Computed values

We ran PBEsol+U on UAg$_{2}$F$_{6}$ (space group P$\bar{6}$2m) and found that its volume is 13.8 Å³/atom.
We ran DFT (r2SCAN) on zirconium palladium nickel silicide (ZrPd<sub>2</sub>NiSi<sub>4</sub>) (space group Pm, No. 6) (+2.25% biaxial strain in the (100) plane) and found that its longest distance from Zr to its first shell of neighbours is 3.268 Å and its strain normal to the (100) plane is -2.784 %.
We ran HISS on iridium copper carbide (IrCuC<sub>4</sub>) (space group Cmmm, No. 65) and found that its volume is 10.6 Å³/atom.
We ran hybrid DFT (HSE06) on FeMo<sub>4</sub>CoAl<sub>6</sub> intermetallic (space group Amm2, No. 38) and found that its calculated band gap is 0.00 eV.
When titanium tantalum thallium carbide (Ti<sub>3</sub>TaTl<sub>2</sub>C<sub>2</sub>) (space group P3m1, No. 156) (at 6 GPa) is calculated with PBEsol+DMFT, the largest lasting moment of a d shell in the paramagnet is 0.084 μB, the largest instantaneous moment of a d shell is 1.565 μB and the mass enhancement of the quasiparticles is 1.078.
When CeZnIn (space group P63/mmc) (+2.25% biaxial strain in the (11-20) plane) is calculated with SevenNet-0 (machine-learned potential), the energy relative to the unstrained cell is 3.263 meV/atom and the mean in-plane stress, positive in tension is 0.963 GPa.
When IrRh<sub>2</sub>Pt<sub>12</sub> intermetallic (space group I4/m, No. 87) (at 20 GPa) is calculated with DFT (r2SCAN), the change in volume is -5.899 %.
When chalcopyrite CuBSe<sub>2</sub> (space group I-42d, No. 122) (-3% biaxial strain in the (001) plane) is calculated with SOGGA11, the onset of strong absorption (10 per μm) is 2.396 eV, the reflectance at 589 nm is 36.34 %, the refractive index at 589 nm is 4.032, the extinction coefficient at 589 nm is 0.117, the refractive index at 193 nm is 2.465 and the extinction coefficient at 193 nm is 2.120.
We ran rev-vdW-DF2 on indium selenide (In<sub>8</sub>Se<sub>3</sub>) (space group R-3m, No. 166) (on the lattice of Bi8Se3) and found that its calculated band gap is 0.00 eV.
We ran vdW-DF3-opt2 on HfScIr<sub>2</sub> intermetallic (space group P4<sub>2</sub>/mmc, No. 131) and found that its calculated band gap is 0.00 eV.
When Ge2Mg2SeTe3 (space group P3m1) is calculated with rev-vdW-DF2, the formation energy is -0.34 eV/atom.
When C<sub>6</sub>H<sub>4</sub>IN<sub>3</sub> (space group Fdd2, No. 43) is calculated with r2SCAN+D3(BJ), the lowest optical phonon at the zone centre (negative if imaginary) is 19.54 cm⁻¹, the mean electronic relative permittivity is 3.272 and the long-wavelength refractive index (mean over directions) is 1.809.
We ran DFT (r2SCAN) on ordered LiBa<sub>0.5</sub>Sr<sub>0.25</sub>Ca<sub>0.25</sub>P (space group C2/m, No. 12) (-1.5% uniaxial strain along [100]) and found that its calculated smallest direct gap is 1.356 eV.
When MoRuCoAl intermetallic (space group Pmmm, No. 47) is calculated with hybrid DFT (HSE06), the magnetic moment is 0.50 μB/atom.
When C3BrN (space group P21/m) (at 3 GPa) is calculated with GLLB-SC (remark: doubtful), the hole mass (harmonic mean over directions) is 1.334 m_e.
We ran PET-OMat-S (machine-learned potential) on KAgGe<sub>2</sub>H<sub>6</sub> (space group Pm, No. 6) and found that its formation energy is 0.06 eV/atom.